formula  space group  method  net moment [μB/atom]
TiIrCoAl  F$\bar{4}$3m  r²SCAN  0.25